- diffusion of N along the fcc Cu Σ5 (310)[001] symmetric tilt GB: PBEsol (remark: the same calculation in r2SCAN missed its lab check) relative stability of substitutional N (energy above the lowest-energy N state there) 0.88 eV, relative stability of the N interstitial (energy above the lowest-energy N state there) 0.00 eV